CrOF2 (space group C2/c) / r²SCAN+U+rVV10 / volume per atom: 11 Å³ per atom